DFT results

Formula, Space group, Functional, Remark, Mixing energy relative to NaCd₂GaS₄ and NaCd₂GaSe₄ in the I-42m structure [meV/atom]
NaCd2GaSe2S2, Fmm2, HSE06, doubtful: it includes the strain energy of another functional's geometry, 4.776
NaCd₂GaSe₃S, "Cm, #8", HSE06, doubtful: it includes the strain energy of another functional's geometry, 2.197